Computed values

YAl2B5N8 in P3m1; HSE06+D3(BJ); formation energy from the elements: -0.27 eV/atom
CoFe6 in R-3m, No. 166; PBEsol; formation energy from the elements: 0.08 eV/atom
VCo4Ga3 in I4/mmm; WC (remark: doubtful: it includes the strain energy of another functional's geometry); formation energy from the elements: -0.33 eV/atom
TiIr2Ni in I-4m2, No. 119; RPA@PBEsol (remark: doubtful: it includes the strain energy of another functional's geometry); formation energy from the elements: -0.50 eV/atom
AuAlTiSe4 in I-4, No. 82; SevenNet-l3i5+D3(BJ) (machine-learned potential); formation energy from the elements: -0.62 eV/atom
Ti6HfAl in P-6m2; RPA@r2SCAN; formation energy from the elements: -0.07 eV/atom
SrAuBi in R3m, No. 160; r²SCAN; formation energy from the elements: -0.80 eV/atom
Mg5Hg3 in Cmmm, No. 65; PBEsol; formation energy from the elements: -0.27 eV/atom; vs experiment: Mg5Hg3 (P63/mcm): formation enthalpy = -217 kJ/mol (298 K, Knudsen effusion mass spectrometry)
Ge7C in Pmm2, No. 25; r²SCAN; formation energy from the elements: 0.27 eV/atom
Cu3LaAs2 in P-3m1, No. 164; r2SCAN+D3(BJ); formation energy from the elements: -0.61 eV/atom
Co2GeSi in Pmma, No. 51; SevenNet-l3i5 (machine-learned potential); formation energy from the elements: -0.25 eV/atom
Ni3Cu6Sn2Bi in P3m1, No. 156; HSE06; formation energy from the elements: 0.01 eV/atom
Mg2Cu3ZnS6 in P2/m, No. 10; r²SCAN; formation energy from the elements: -0.73 eV/atom
Na4Ga3Ge in Pmm2, No. 25; MS0 (remark: doubtful: it includes the strain energy of another functional's geometry); formation energy from the elements: 0.01 eV/atom
Ga5As2P3 in I-4m2; r2SCAN-L (remark: doubtful: it includes the strain energy of another functional's geometry); formation energy from the elements: -0.46 eV/atom
Sc4AgZn2In in R-3m, No. 166; PBEsol; formation energy from the elements: -0.38 eV/atom
AuGaSTe in P3m1; LDA (remark: doubtful: it includes the strain energy of another functional's geometry); formation energy from the elements: -0.10 eV/atom
TiIr2Al in Fm-3m, No. 225; LAK; formation energy from the elements: -1.04 eV/atom
Zr2AuGa3 in R-3m; r²SCAN; formation energy from the elements: -0.58 eV/atom
Ni6ZnPb in P-6m2, No. 187; MACE-MPA-0 (machine-learned potential); formation energy from the elements: 0.05 eV/atom
Rb2TeO2F4 in I4/m, No. 87; SevenNet-l3i5 (machine-learned potential); formation energy from the elements: -2.11 eV/atom
Cu2BaNb2O7 in I4/mmm, No. 139; PBEsol; formation energy from the elements: -2.19 eV/atom
ScAl6GaAs8 in P3m1, No. 156; PET-MAD-S 1.6 (machine-learned potential); formation energy from the elements: -0.63 eV/atom
SbBi3 in Im-3m, No. 229; MACE-MPA-0 (machine-learned potential); formation energy from the elements: 0.04 eV/atom
HfSnPt3Se10 in P3m1, No. 156; PET-OMat-S (machine-learned potential) (remark: doubtful: it includes the strain energy of another functional's geometry); formation energy from the elements: -0.57 eV/atom
AgIn2PSe2 in I-4m2, No. 119; PBEsol; formation energy from the elements: -0.31 eV/atom
As3NbO7 in C2221, No. 20; r²SCAN (remark: doubtful: it includes the strain energy of another functional's geometry); formation energy from the elements: -1.60 eV/atom
Li3NiO2 in P42/mnm, No. 136; mBEEF; formation energy from the elements: -1.53 eV/atom
Al5GaPN2Sb3 in Cm, No. 8; PBEsol; formation energy from the elements: -0.23 eV/atom
Ca2IrNi3P4 in P-4m2; r²SCAN (remark: doubtful: it includes the strain energy of another functional's geometry); formation energy from the elements: -0.87 eV/atom
La2Pt in Pnma, No. 62; BLYP (remark: doubtful: it includes the strain energy of another functional's geometry); formation energy from the elements: -0.89 eV/atom
TaWCo9Cu in R3m, No. 160; LDA (remark: doubtful: it includes the strain energy of another functional's geometry); formation energy from the elements: -0.02 eV/atom